Simulation summary

Compound; System; Method; Remark; log10 of the net turnover frequency in s⁻¹ at 150 °C, neglecting competing reactions; log10 of the net turnover frequency in s⁻¹ at 250 °C, neglecting competing reactions; log10 of the net turnover frequency in s⁻¹ at 350 °C, neglecting competing reactions
amorphous HfO2 surface with an OH density of 6.7 nm⁻²; "reaction O-H* + Hf(NMe2)4 → O-Hf(NMe2)3* + HNMe2 (Hf(NMe2)4 = tetrakis(dimethylamido)hafnium) at a full inhibitor layer of benzenethiol (bound by PhSH + OH* → C6H5S* + H2O; 4.2 per nm²), 1.19 nm² cell, gas at 10 Pa"; transition-state theory on rev-vdW-DF2//r2SCAN+rVV10; "not checked against measurements; a surface atom is drawn up, over an unknown barrier; from a constrained structure, not a true saddle; one patch of a glass that a learned potential made; other bonds change too; with estimated vibrations"; -35.7; -29.9; -26.0